Simulation summary

Formula; Symmetry; Theory; Result
La2RuPN; P4/nmm; r²SCAN; bulk modulus K 100 GPa
Na2HgIn2Br6; C2/m; r2SCAN+rVV10 shifted to the HSE06 gap; "long-wavelength refractive index 1.96; optical permittivity ε_opt 3.86; real part of the complex refractive index at 589 nm 2.07; Δn(λ → ∞) 0.040; Δn(589 nm) 0.078; energy at which direct absorption first reaches 1 per micrometre 2.98 eV"
Sr8AgZn2; Cm; r²SCAN; DOS at the Fermi level 0.80 per eV per atom
Pd-Pt-Cu compound Pd2PtCu5; I4/mmm; r²SCAN; "free-carrier plasma energy without interband screening 5.30 eV; smallest eigenvalue of the unscreened plasma frequency tensor 5.11 eV; −ε_1/ε_2 at 633 nm 0.61; percentage of solar radiation absorbed by an opaque slab 31 %; visible transmittance T_vis at a film thickness of 10 nm 27 %; spectral width of the hyperbolic regime 0.00 eV"
MnGa2I2Cl6; C2/m; r2SCAN + spin-orbit coupling; "MAE/V 0.0073 MJ/m³; MAE 0.015 meV per magnetic atom; spin-only magnetisation 0.18 T"
CeS3; P21/m; r2SCAN+rVV10 shifted to the HSE06 gap; "refractive index n at 43° from [100] (λ = 589 nm) 3.27; refractive index (589 nm, 36° from c) 3.31; n (E ∥ b, λ = 589 nm) 3.89"
Fe-Co compound FeCo3; Pnma; r²SCAN; "d_NN(Co–Co) 2.42 Å; Fe–Co nearest-neighbor distance 2.43 Å"
Na2CoU2(C2O4)6·4H2O; P-1; r2SCAN+U; magnetic moment per atom 0.1 μ_B/atom
MgTiPd2Sb2; I-42d; r²SCAN; "electron density-of-states effective mass 3.0 m_e; CB effective density of states at 300 K 1.3e+20 per cm³; spacing of the two lowest CBs 0.00 eV; hole effective mass 0.86 m_e; hole DOS mass m_dh 0.92 m_e; effective density of states in the valence band at 300 K 2.2e+19 per cm³"
sodium uranium molybdenum oxide (Na2UMoO6); P21/c; HSE; computed energy gap 0.7 eV
Ag5S2F; Cm; r²SCAN; DOS at the Fermi level 0.074 per eV per atom
nickel copper silicide (Ni3CuSi6); R-3m; r²SCAN; "lightness (L*) 75; a* coordinate in CIELAB color space 0.00; colour coordinate b* 2; CIE 1976 a,b chroma 2"
Zr2PdAu; Pmc21; r²SCAN; bulk modulus under hydrostatic loading 139 GPa
PS5Cl; P1; r2SCAN+rVV10; V/N 26 Å³/atom
Cs2CePr2Se6; C2/m; r2SCAN+rVV10; E(VB) − E(VB−1) 0.00 eV
cesium lead zinc telluride (Cs2PbZn2Te4); C2/m; HSE; computed energy gap 1.4 eV